DFT results

compound & system & functional & average length of the stretching bonds [Å] \\
\hline
α-cristobalite SiO2(101) with 4.9 single silanols per nm² & band of the Hf-Cl stretch of Cl bonded to Hf (one mode per cell) at the reacting site before the step O-HfCl2(OH)* + H2O → O-HfCl(OH)2* + HCl (earlier: HfCl4 binds at O-H and loses Cl as HCl, then H2O replaces the grafted group's Cl with OH, releasing HCl), 1.6 nm² cell & rev-vdW-DF2 & 2.344 \\